Calculated properties

Task: estimate the r2SCAN+D3(BJ)-ATM result for orthorhombic Sc₃VO₄Cl₄ (space group Fmm2, No. 42).
Answer: energy of formation -3.04 eV/atom

Q: What does GGA-PBEsol give for CsLuSSe (space group R3m)?
A: The energy of formation is -1.75 eV/atom.

Task: estimate the rVV10 result for trigonal TaWSi₂C₄ (space group P3m1, No. 156) (remark: doubtful: it includes the strain energy of another functional's geometry).
Answer: energy of formation 0.13 eV/atom

Q: What does rVV10 give for trigonal ZnAl₂GeO₆ (space group P-3m1, No. 164)?
A: The energy of formation is -2.27 eV/atom.

Q: What does HSE06+D3(BJ) give for orthorhombic Sb₂S₃?
A: The energy of formation is -0.40 eV/atom.
In the lab, Sb2S3 (Pnma) shows a formation enthalpy of -34.656 kcal/mol (antimonite, 298 K).

Task: estimate the r²SCAN result for SrAu2AgAl2 (space group P-3m1).
Answer: energy of formation -0.56 eV/atom

Task: estimate the GGA-PBEsol result for Cd3Al2Se6 (space group R3).
Answer: energy of formation -0.66 eV/atom

Q: What does r2SCAN+SOC give for rhombohedral CdS (space group R3m, No. 160) (remark: doubtful: it includes the strain energy of another functional's geometry)?
A: The energy of formation is -0.83 eV/atom.
In the lab, CdS (α (hexagonal), P63mc) shows a formation enthalpy of -0.84 eV/atom (298 K).